Calculations on WNiSi2 (Cm) with DFT-HSE06 yield a density of states N(E) averaged over approximately EF ± 0.2 eV of 0.303 states/eV per atom and a ⟨vF⟩ of 5.192 10⁵ m/s.
With DFT-r2SCAN, we obtain for LiTaPtHg (F-43m) a hole effective mass (harmonic mean over directions) of 0.424 m₀.
Calculations on VW2MoSi8 (P4/mmm) with DFT-r2SCAN yield an electron-phonon resistivity at 300 K of 26.1 μΩ-cm.
With r2SCAN+D3(BJ), we obtain for rhombohedral perovskite LaGaO3 a computed direct gap Eg,dir of 4.700 eV. In experiments on LaGaO3 (orthorhombic perovskite, Pnma), the band gap is 4.4 eV.
Calculations on MoSi2-type Au2Al (+3% biaxial strain in the (110) plane, other dimensions held) with DFT-HSE06 (remark: without LO-TO splitting) yield a highest-frequency Γ mode without LO–TO splitting of 185 cm⁻¹.
With MACE-MPA-0 (machine-learned potential), we obtain for Hf2CN4 (P-3m1) a Voigt–Reuss–Hill shear modulus of 38.89 GPa, an isotropic Young's modulus in the Voigt–Reuss–Hill (VRH) scheme of 107.7 GPa, a C11 of 222.6 GPa, a C12 of 140.9 GPa, a C13 of 104.5 GPa and a C33 of 259.8 GPa.
Calculations on Cu2HgPbS4 (I-42m) (+1% biaxial strain in the (001) plane) with PET-OMat-S (machine-learned potential) yield a lowest optical phonon frequency at Γ (imaginary shown as negative) of 49.57 cm⁻¹.
Calculations on Rb6H4IBr (C2/m) with DFT-PBEsol (remark: doubtful) yield a hole effective mass (harmonic mean over directions) of 1.806 m₀.